When the band of the In-O stretch of OH bonded to In (one mode per cell) at the reacting site after the step In-O-H* + HfCl4 → In-O-HfCl3* + HCl (earlier: InMe3 binds at O-H and loses Me as CH4, then H2O replaces the grafted group's Me with OH, releasing CH4 (twice)) on SiO2(101) (α-cristobalite, 4.9 single silanols/nm²) (supercell cross-section 1.6 nm²) is calculated with rev-vdW-DF2 (remark: the product may have lower forms), the mean length of the stretching bonds is 2.014 Å.
We ran r2SCAN+rVV10 on the band of the O-H stretch of weakly hydrogen-bonded OH bonded to Ga (one mode per cell) at the reacting site before the step O-H* + Si2Cl6 → O-Si(SiCl3)Cl2* + HCl (SiCl3 = trichlorosilyl) on a-InGaZnO4 terminated by OH at an areal density of 6.9 nm⁻² (supercell cross-section 1.2 nm²) (remark: one small patch, and a learned potential made the glass) and found that its mean length of the stretching bonds is 0.969 Å, its Cartesian force constant between the bond's two atoms (along the bond) is 47.1 eV/Å² and its hydrogen-bond length from H to O is 2.21 Å.
We ran r2SCAN+rVV10 on the band of the antisymmetric Mo-Cl stretch of Cl bonded to Mo (one mode per cell) at the reacting site after the step N-MoCl4* + NH3 → N-MoCl3(NH2)* + HCl (earlier: MoCl5 binds at N-H and loses Cl as HCl; one surface proton had also moved) on β-phase Si3N4 (0001) surface with areal densities of 6.0 NH2/nm² and 6.0 NH/nm² (supercell cross-section 1.5 nm²) (remark: the product may have lower forms) and found that its mean length of the stretching bonds is 2.377 Å and its Cartesian force constant between the bond's two atoms (along the bond) is 7.9 eV/Å².